| compound | symmetry | system | functional | remark | cleaving energy [J/m2] |
|---|---|---|---|---|---|
| hexagonal tantalum ditelluride | #194 | free-standing 2D crystal, 1L | PBE+D3(BJ) | - | 0.69 |
| tetragonal tin monoxide | - | free-standing 2D crystal, N = 3 layers | DFT (LDA) | - | 0.61 |
| monoclinic NbSnS<sub>4</sub> | #10 | free-standing 2D crystal, N = 2 layers | rev-vdW-DF2 | - | 0.38 |
| MoTiPdS6 | No. 8 | isolated sheet, 2 layers | r2SCAN+rVV10 | - | 0.45 |
| orthorhombic MnFeSSe | #25 | free-standing 2D crystal, N = 2 layers | rVV10 | doubtful: the run may have ended in a false, metastable or unconverged electronic or spin state | 1.26 |
| MoSeTe | P63mc | sheet, 3 layers | PBE+D3(BJ) | - | 0.68 |
| orthorhombic ordered GeS<sub>0.25</sub>Se<sub>0.75</sub> | #26 | free-standing 2D crystal, 1L | rev-vdW-DF2 | - | 0.49 |
| Zr2TiSe6 | C2/m | sheet, 1 layer | r2SCAN+D3(BJ) | - | 0.36 |